Computed values

formula	space group	system	theory	remark	result
monoclinic zirconium oxide	P2$_{1}$/c	H at an interstitial site paired with an O-site vacancy, charge -2, spin 1/2, on the O site with 4 Zr at a mean 2.21 Å, about C1 symmetry, nucleus: Zr with 1 H at 1.98 Å and 6 O at 2.12 to 2.31 Å, 3.28 Å from the atom with the most spin	r²SCAN on HSE06 geometries	not checked against measurements	quadrupolar coupling constant of ⁹¹Zr -14.9 MHz
ordered Hf$_{0.5}$Zr$_{0.5}$O$_{2}$	Pc	Mg incorporated on the Hf sublattice, polar orthorhombic phase, Hf and Zr in alternate (001) planes, charge -1, spin 1/2, about C1 symmetry, nucleus: Zr with 7 O at 2.01 to 2.28 Å, 2.28 Å from the atom with the most spin	HSE06	-	quadrupolar coupling constant of ⁹¹Zr -35.6 MHz; η$_{Q}$ 0.49; spin-up minus spin-down electron count in the atom's Voronoi cell -0.010 electrons; spin-up minus spin-down s occupation in the atom's PAW sphere -0.002 electrons; d contribution to the site's PAW-sphere spin magnetisation -0.008 electrons